DFT results

| compound | symmetry | method | refractive index at 589 nm (along b) | refractive index at 589 nm (perpendicular to the bc plane) | refractive index at 589 nm (along c) |
|---|---|---|---|---|---|
| AgMnO4 | P21/c | r2SCAN shifted to the HSE06 gap | 3.26 | 3.09 | 4.19 |